Simulation summary

| formula | space group | functional | E_form [eV per atom] |
|---|---|---|---|
| MgRuSi | P-62m | r²SCAN | -0.45 |